Calculated properties

[r²SCAN] CCoMnSiSm in Cmc2₁: theoretical density = 7.15 g/cm^3, signed distance to the hull of all other phases (positive above) = 35 meV per atom, electronic density of states at the Fermi level N(EF) = 0.57 per eV per atom
[r²SCAN] CoMnNiZr in F-43m: theoretical density = 7.54 g/cm^3, cohesive energy (E_coh) = 4.89 eV/atom, electronic density of states at the Fermi level N(EF) = 0.488 per eV per atom
[r²SCAN] F₄NiSr in Cmc2₁: theoretical density = 4.62 g/cm^3, signed distance to the hull of all other phases (positive above) = 12 meV per atom, cohesive energy (E_coh) = 4.90 eV/atom
[GGA-PBE] ReB2-type WB2 in P63/mmc: theoretical density = 11.83 g/cm^3, signed distance to the hull of all other phases (positive above) = -39 meV per atom, cohesive energy (E_coh) = 7.33 eV/atom, electronic density of states at the Fermi level N(EF) = 0.11 per eV per atom [expt.: WB2 (hexagonal): density 12.75 g/cm³]